{"compound": "Se4 Sn1 Zr1", "space_group": "P2/m, No. 10", "method": "PBE+D3(BJ)", "remark": "doubtful: the k-mesh, or the interpolation on it, may be too coarse", "electronic DOS in a window of about ±0.2 eV centered on the Fermi energy [states/eV per atom]": 0.236}
{"compound": "Cu1 Mg1 Se2", "space_group": "R3m, No. 160", "system": "uniaxially strained by -1% along [0001]", "method": "PBEsol", "electronic DOS in a window of about ±0.2 eV centered on the Fermi energy [states/eV per atom]": 0.598, "average Fermi velocity [10⁵ m/s]": 3.575, "elastic strain energy [meV atom⁻¹]": 0.463, "uniaxial stress (tension positive) [GPa]": -0.516}
{"compound": "Bi1 Se1", "space_group": "P6₃/mmc, No. 194", "method": "r2SCAN+D3(BJ)", "electronic DOS in a window of about ±0.2 eV centered on the Fermi energy [states/eV per atom]": 0.500, "average Fermi velocity [10⁵ m/s]": 8.320}
{"compound": "Ge1 Te1", "space_group": "P6₃/mmc, No. 194", "method": "r²SCAN", "remark": "doubtful", "electronic DOS in a window of about ±0.2 eV centered on the Fermi energy [states/eV per atom]": 0.136}